First-principles data

the reaction Rh(MeCp)(chd)* → Rh(cyclo[C(CH2)CHCHCHCH])(chd)* + H* on Rh(111) precovered with 1.3 (MeCp) per nm² (1.57 nm² cell, chd: 1,3-cyclohexadiene) was studied in harmonic transition-state theory on rev-vdW-DF2 (remark: this method missed its lab check on clean surfaces' barriers; may be too fast, as any rise to the separated fragments isn't counted), where its log10 of the forward rate coefficient in s⁻¹ at 200 °C equals 9.7, its log10 of the forward rate coefficient in s⁻¹ at 300 °C equals 10.2 and its log10 of the forward rate coefficient in s⁻¹ at 400 °C equals 10.6.
Within harmonic transition-state theory on rev-vdW-DF2, breakdown of Ir(CH2CHCH2)(CO) already adsorbed on iridium (100) into Ir(CO)* and CH2CHCH2* (remark: this method missed its lab check on barriers) is found to have a log10 of the forward rate coefficient in s⁻¹ at 200 °C of 9.5, a log10 of the forward rate coefficient in s⁻¹ at 300 °C of 10.2, a log10 of the forward rate coefficient in s⁻¹ at 400 °C of 10.7 and a log10(k_rev/s⁻¹) at 300 °C, per site at unit coverages of 9.7.
Within harmonic transition-state theory on RPBE//rev-vdW-DF2, the reaction Cu(hfac)(cod)* + H* → Cu(cod)* + Hhfac* on Al/Cu-terminated θ-CuAl2(101) (Hhfac: hexafluoroacetylacetone (enol), cod: 1,5-cyclooctadiene, hfac: hexafluoroacetylacetonate) (remark: the saddle is only one stage's, and another may be higher; a lower path, on which other bonds change too, may exist; a much lower path may exist; DFT didn't follow the whole path) is found to have a log₁₀(k1/s⁻¹), forward step, per site with θ = 1 for each adsorbed reactant, T = 200 °C of -15.0, a log₁₀(k1/s⁻¹), forward step, per site with θ = 1 for each adsorbed reactant, T = 300 °C of -10.2, a log₁₀(k1/s⁻¹), forward step, per site with θ = 1 for each adsorbed reactant, T = 400 °C of -6.8 and a log10(k_rev/s⁻¹) at 300 °C, per site at unit coverages of -10.5.
Within harmonic transition-state theory on r²SCAN+rVV10//rev-vdW-DF2, the reaction HI* → H* + I* on Ni-terminated δ-Ni2Si(100) (axes b < a < c) precovered with 6.7 I per nm² (in-plane cell area 1.05 nm²) (remark: the same calculation in rev-vdW-DF2 missed its lab check on clean surfaces' barriers; the barrier may be too high, as the path starts above the reactants' lowest state; the saddle is mainly another motion than the bond's breaking) is found to have a log10 of the forward rate coefficient in s⁻¹ at 200 °C of 12.0, a log10 of the forward rate coefficient in s⁻¹ at 300 °C of 12.1, a log10 of the forward rate coefficient in s⁻¹ at 400 °C of 12.2 and a log10(k_rev/s⁻¹) at 300 °C, per site at unit coverages of 3.6.
the decomposition of chemisorbed or physisorbed AlH3F to surface-bound AlH3 and F on Al/Ru-terminated RuAl(110) was studied in harmonic transition-state theory on r²SCAN+rVV10//rev-vdW-DF2 (remark: the same calculation in rev-vdW-DF2 missed its lab check on barriers; the slab's lower magnetic state isn't used), where its log10 of the forward rate coefficient in s⁻¹ at 200 °C equals 8.3, its log10 of the forward rate coefficient in s⁻¹ at 300 °C equals 9.4, its log10 of the forward rate coefficient in s⁻¹ at 400 °C equals 10.1 and its log10(k_rev/s⁻¹) at 300 °C, per site at unit coverages equals 13.1.
(CH3)3CNH2(ads) → (CH3)3CNH(ads) + H(ads) on Mo(110) at a N(CH3)2 precoverage of 3.6 nm⁻² (in-plane cell area 1.12 nm²) was studied in harmonic transition-state theory on optB88-vdW//rev-vdW-DF2 (remark: the same calculation in rev-vdW-DF2 missed its lab check on clean surfaces' barriers; the layer rearranges into a higher form than its reference, and a lower one may exist; may be too fast, as any rise to the separated fragments isn't counted), where its log10 of the forward rate coefficient in s⁻¹ at 200 °C equals 5.3, its log10 of the forward rate coefficient in s⁻¹ at 300 °C equals 6.6, its log10 of the forward rate coefficient in s⁻¹ at 400 °C equals 7.6 and its log10 γ (reaction probability per gas-phase collision with the surface, no blocking by the layer, 300 °C) equals -8.7.
Within harmonic transition-state theory on rev-vdW-DF2, the surface step CHCHCHC* + O* → CCHCHC* + OH* on the (111) face of platinum (remark: this method missed its lab check on barriers) is found to have a log₁₀(k1/s⁻¹), forward step, per site with θ = 1 for each adsorbed reactant, T = 200 °C of -0.1, a log₁₀(k1/s⁻¹), forward step, per site with θ = 1 for each adsorbed reactant, T = 300 °C of 2.2, a log₁₀(k1/s⁻¹), forward step, per site with θ = 1 for each adsorbed reactant, T = 400 °C of 3.8 and a log10(k_rev/s⁻¹) at 300 °C, per site at unit coverages of 0.9.
the reaction HI* → H* + I* on Al/Sc-terminated Al3Sc(111) precovered with 6.0 I per nm² (1.16 nm² cell) was studied in harmonic transition-state theory on optB88-vdW//rev-vdW-DF2 (remark: the same calculation in rev-vdW-DF2 missed its lab check on clean surfaces' barriers), where its log10 of the forward rate coefficient in s⁻¹ at 200 °C equals 10.9, its log10 of the forward rate coefficient in s⁻¹ at 300 °C equals 11.2, its log10 of the forward rate coefficient in s⁻¹ at 400 °C equals 11.5, its log10(k_rev/s⁻¹) at 300 °C, per site at unit coverages equals 2.6 and its log10 γ (reaction probability per gas-phase collision with the surface, no blocking by the layer, 300 °C) equals -1.1.
Within harmonic transition-state theory on optB88-vdW//rev-vdW-DF2, the transformation of surface-bound Ta(NH2)Br5 into surface-bound Ta(HBr)(NH)Br4 on the nitrogen-terminated (10-11) face of epsilon-TaN (remark: the same calculation in rev-vdW-DF2 missed its lab check on barriers; only an estimate, as no saddle converged) is found to have a log10 of the forward rate coefficient in s⁻¹ at 200 °C of -0.4, a log10 of the forward rate coefficient in s⁻¹ at 300 °C of 2.1 and a log10 of the forward rate coefficient in s⁻¹ at 400 °C of 3.8.
the breakup of surface-bound CH3NCH2 into an adsorbed CH3NCH fragment and one hydrogen adatom on the scandium/silicon-terminated (010) face of ScSi (c the shortest axis, b the longest) was studied in harmonic transition-state theory on optB88-vdW//rev-vdW-DF2 (remark: the same calculation in rev-vdW-DF2 missed its lab check on barriers), where its log10 of the forward rate coefficient in s⁻¹ at 200 °C equals 6.8, its log10 of the forward rate coefficient in s⁻¹ at 300 °C equals 7.9, its log10 of the forward rate coefficient in s⁻¹ at 400 °C equals 8.8, its log10(k_rev/s⁻¹) at 300 °C, per site at unit coverages equals 7.3 and its log10 of the probability of reaction per surface impingement from the gas at 300 °C equals 0.0.
the reaction O2* → 2 O* on Ru(0001) precovered with 1.3 hfac per nm² (1.59 nm² cell, hfac: hexafluoroacetylacetonate) was studied in harmonic transition-state theory on r²SCAN+rVV10//rev-vdW-DF2 (remark: the same calculation in rev-vdW-DF2 missed its lab check on clean surfaces' barriers; an adsorbed state may be short-lived; it may split as it lands; no saddle was found on the path), where its log10 of the forward rate coefficient in s⁻¹ at 200 °C equals 12.9, its log10 of the forward rate coefficient in s⁻¹ at 300 °C equals 13.0 and its log10 of the forward rate coefficient in s⁻¹ at 400 °C equals 13.1.
Within harmonic transition-state theory on rev-vdW-DF2, the elementary step *CH3CCH2 → *CH3CCH + *H on the Si/Ti-terminated (131) facet of TiSi2 (C54 structure, a < b < c) (remark: this method missed its lab check on barriers) is found to have a log10 of the forward rate coefficient in s⁻¹ at 200 °C of 9.5, a log10 of the forward rate coefficient in s⁻¹ at 300 °C of 10.2, a log10 of the forward rate coefficient in s⁻¹ at 400 °C of 10.7 and a log10(k_rev/s⁻¹) at 300 °C, per site at unit coverages of 8.6.
Within harmonic transition-state theory on RPBE//rev-vdW-DF2, the reaction Co(tmeda)Cl2* → Co(tmeda)Cl* + Cl* on Si-terminated CoSi2(111) (tmeda: tetramethylethylenediamine) is found to have a log10 of the forward rate coefficient in s⁻¹ at 200 °C of 11.9, a log10 of the forward rate coefficient in s⁻¹ at 300 °C of 12.0, a log10 of the forward rate coefficient in s⁻¹ at 400 °C of 12.1, a log10(k_rev/s⁻¹) at 300 °C, per site at unit coverages of 9.1 and a log10 of the probability of reaction per surface impingement from the gas at 300 °C of -5.2.
Within harmonic transition-state theory on RPBE//rev-vdW-DF2, the reaction Ni(CH3N(CH3)CH2C(CH3)O)(dmap)* → Ni(dmap)* + CH3N(CH3)CH2C(CH3)O* on Al-terminated Ni2Al3(10-11) (dmap: 1-dimethylamino-2-propoxide) (remark: a bond is so stretched that an adsorbate may be little more than its pieces) is found to have a log10 of the forward rate coefficient in s⁻¹ at 200 °C of 6.0, a log10 of the forward rate coefficient in s⁻¹ at 300 °C of 7.4 and a log10 of the forward rate coefficient in s⁻¹ at 400 °C of 8.4.
Within harmonic transition-state theory on rev-vdW-DF2, the reaction AlH3(N(CH3)3)* → AlH3* + N(CH3)3* on Al/Rh-terminated RhAl(110) precovered with 15.8 Rh per nm² (1.01 nm² cell) (remark: this method missed its lab check on clean surfaces' barriers; an adsorbed state may be short-lived; it may split as it lands; only an estimate, as no saddle converged; may be too fast, as any rise to the separated fragments isn't counted) is found to have a log10 of the forward rate coefficient in s⁻¹ at 200 °C of -4.8, a log10 of the forward rate coefficient in s⁻¹ at 300 °C of -1.6 and a log10 of the forward rate coefficient in s⁻¹ at 400 °C of 0.6.
Within harmonic transition-state theory on rev-vdW-DF2, the reaction CoCp(CO)2* → Co(cyclo[CCHCHCHCH])(CO)2* + H* on Co/Si-terminated CoSi(100) precovered with 14.1 Si per nm² (in-plane cell area 1.56 nm²) (remark: this method missed its lab check on clean surfaces' barriers; the surface itself rearranges; the barrier may be too high, as the path starts above the reactants' lowest state; may be too fast, as any rise to the separated fragments isn't counted) is found to have a log10 of the forward rate coefficient in s⁻¹ at 200 °C of 0.7, a log10 of the forward rate coefficient in s⁻¹ at 300 °C of 3.1 and a log10 of the forward rate coefficient in s⁻¹ at 400 °C of 4.8.
Al(CH3CH(CH2)CH3)2* + ZrCl4* → Al(CH3CH(CH2)CH3)2Cl* + ZrCl3* at the Al-terminated D0_23-type ZrAl3(110) surface was studied in harmonic transition-state theory on rev-vdW-DF2 (remark: this method missed its lab check on barriers; further bonds break past the saddle), where its log₁₀(k1/s⁻¹), forward step, per site with θ = 1 for each adsorbed reactant, T = 200 °C equals 1.5, its log₁₀(k1/s⁻¹), forward step, per site with θ = 1 for each adsorbed reactant, T = 300 °C equals 3.5, its log₁₀(k1/s⁻¹), forward step, per site with θ = 1 for each adsorbed reactant, T = 400 °C equals 4.8 and its log10(k_rev/s⁻¹) at 300 °C, per site at unit coverages equals 8.5.
the reaction Pt(CO)* → Pt* + CO* on Si-terminated PtSi(011) (axes b < a < c) precovered with 5.1 Cl per nm² (in-plane cell area 1.58 nm²) was studied in harmonic transition-state theory on rev-vdW-DF2 (remark: this method missed its lab check on clean surfaces' barriers; the surface itself rearranges), where its log10 of the forward rate coefficient in s⁻¹ at 200 °C equals -3.5, its log10 of the forward rate coefficient in s⁻¹ at 300 °C equals -0.9, its log10 of the forward rate coefficient in s⁻¹ at 400 °C equals 1.0 and its log10(k_rev/s⁻¹) at 300 °C, per site at unit coverages equals 11.7.
Within harmonic transition-state theory on optB88-vdW//rev-vdW-DF2, Si3H8* splitting into SiH3SiH2* and SiH3* on the (112) facet of tetragonal MoSi2, Si-terminated, with 6.5 Br per nm² preadsorbed (in-plane cell area 1.24 nm²) (remark: the same calculation in rev-vdW-DF2 missed its lab check on clean surfaces' barriers; the surface itself rearranges; the layer has a lower arrangement that the search missed; the barrier may be too high, as the path starts above the reactants' lowest state; the layer rearranges into a higher form than its reference, and a lower one may exist) is found to have a log10 of the forward rate coefficient in s⁻¹ at 200 °C of -9.7, a log10 of the forward rate coefficient in s⁻¹ at 300 °C of -6.1 and a log10 of the forward rate coefficient in s⁻¹ at 400 °C of -3.6.
the reaction Cu(CH3)* + H* → Cu* + CH4* on Al/Cu-terminated η2-CuAl(001) (axes b < c < a) was studied in harmonic transition-state theory on r²SCAN+rVV10//rev-vdW-DF2 (remark: the same calculation in rev-vdW-DF2 missed its lab check on barriers; a lower minimum lies just before the saddle), where its log₁₀(k1/s⁻¹), forward step, per site with θ = 1 for each adsorbed reactant, T = 200 °C equals 1.6, its log₁₀(k1/s⁻¹), forward step, per site with θ = 1 for each adsorbed reactant, T = 300 °C equals 3.7 and its log₁₀(k1/s⁻¹), forward step, per site with θ = 1 for each adsorbed reactant, T = 400 °C equals 5.2.
the reaction Ni(iPr-dad)2* → Ni(iPr-dad)* + iPr-dad* on Al/Ni-terminated NiAl(110) precovered with 4.9 C2H5 per nm² (1.64 nm² cell, iPr-dad: 1,4-diisopropyl-1,4-diazabutadiene) was studied in harmonic transition-state theory on optB88-vdW//rev-vdW-DF2 (remark: the same calculation in rev-vdW-DF2 missed its lab check on clean surfaces' barriers; a lower path may have been missed; may be too fast, as any rise to the separated fragments isn't counted), where its log10 of the forward rate coefficient in s⁻¹ at 200 °C equals -11.2, its log10 of the forward rate coefficient in s⁻¹ at 300 °C equals -6.8, its log10 of the forward rate coefficient in s⁻¹ at 400 °C equals -3.8 and its log10 γ (reaction probability per gas-phase collision with the surface, no blocking by the layer, 300 °C) equals -16.7.
Within harmonic transition-state theory on r²SCAN+rVV10//rev-vdW-DF2, the reaction Hf(HCl)(NH2)Cp2Cl* → Hf(NH2)Cp2Cl* + HCl* on Hf/N-terminated HfN(100) (remark: the same calculation in rev-vdW-DF2 missed its lab check on barriers; an adsorbate's ring lies on the surface, and has nearly left its metal; only an estimate, as no saddle converged; a reactant or product has no intact minimum; further bonds break past the saddle) is found to have a log10 of the forward rate coefficient in s⁻¹ at 200 °C of 11.4, a log10 of the forward rate coefficient in s⁻¹ at 300 °C of 11.5 and a log10 of the forward rate coefficient in s⁻¹ at 400 °C of 11.6.
Within harmonic transition-state theory on RPBE//rev-vdW-DF2, the reaction SiH3CH3* → SiH2CH3* + H* on Ru/Si-terminated CsCl-type RuSi(110) precovered with 3.1 PF3 per nm² (0.97 nm² cell) (remark: it may split as it lands) is found to have a log10 of the forward rate coefficient in s⁻¹ at 200 °C of 10.5, a log10 of the forward rate coefficient in s⁻¹ at 300 °C of 11.0 and a log10 of the forward rate coefficient in s⁻¹ at 400 °C of 11.3.
Within harmonic transition-state theory on rev-vdW-DF2, the reaction CH3CH(CH)NC(CH3)NCH(CH2)CH3* + O* → CH3CH(CH)NC(CH3)NCH(CH)CH3* + OH* on Co(0001) (remark: this method missed its lab check on barriers; the barrier may be far too high, as the path may not begin at the reactant's lowest pose) is found to have a log₁₀(k1/s⁻¹), forward step, per site with θ = 1 for each adsorbed reactant, T = 200 °C of 1.7, a log₁₀(k1/s⁻¹), forward step, per site with θ = 1 for each adsorbed reactant, T = 300 °C of 3.8, a log₁₀(k1/s⁻¹), forward step, per site with θ = 1 for each adsorbed reactant, T = 400 °C of 5.2 and a log10(k_rev/s⁻¹) at 300 °C, per site at unit coverages of 3.8.